Computed values

ScZr2Co2 (space group P4/mbm, #127) / DFT (r2SCAN) / DOS(E_F) 0.92 per eV per atom